Calculated properties

2H-aluminum nitride, Zr-on-Al substitution (Zr_{Al}), charge 0, spin 1/2, about Cs symmetry, nucleus: Al with 4 N at 1.85 to 1.90 Å, 3.25 Å from the atom with the most spin, mean of 2 alike / DD-PBE0 on HSE06 geometries / e²qQ/h of ²⁷Al: 2.42 MHz / spin density integrated over the atom's Voronoi cell: 0.010 electrons